We ran HSE06 without dispersion (on r2SCAN+rVV10's structures) on ScAl2Se4 (space group P-3m1) (scheme: MBD-FI, parts: layers) and found that its HSE06 interlayer binding energy without van der Waals correction is -1.0 meV Å⁻².
When CsNaO (space group R-3m) (scheme: MBD-FI, parts: layers) is calculated with HSE06 without dispersion (on r2SCAN+rVV10's structures), the HSE06 interlayer binding energy without van der Waals correction is -1.4 meV Å⁻².
We ran HSE06 without dispersion (on r2SCAN+rVV10's structures) on 2H-NbSe2 (space group P63/mmc) (scheme: MBD-FI, parts: layers) and found that its HSE06 interlayer binding energy without van der Waals correction is -2.4 meV Å⁻².
We ran HSE06 without dispersion (on r2SCAN+rVV10's structures) on BiCu2SbS4 (space group Pmn21) (scheme: MBD-FI, parts: layers) and found that its HSE06 interlayer binding energy without van der Waals correction is 31.8 meV Å⁻².
We ran HSE06 without dispersion (on r2SCAN+D4's structures) on lithium hydroxide (space group P4/nmm) (scheme: MBD-FI, parts: layers) and found that its HSE06 interlayer binding energy without van der Waals correction is 3.1 meV Å⁻².
When Nb3Si2S6F6 (space group Cm) (scheme: MBD-FI, parts: layers) is calculated with the tool for HSE06 with many-body dispersion, the HSE06 interlayer binding energy without van der Waals correction is -1.0 meV Å⁻².
When Co2TaSbO6 (space group P-3) (scheme: MBD-FI, parts: layers) is calculated with HSE06 without dispersion (on r2SCAN+U+rVV10's structures), the HSE06 interlayer binding energy without van der Waals correction is -2.9 meV Å⁻².
We ran HSE06 without dispersion (on r2SCAN+rVV10's structures) on palladium ditelluride (space group P-3m1) (scheme: MBD-FI, parts: layers) and found that its HSE06 interlayer binding energy without van der Waals correction is 17.1 meV Å⁻².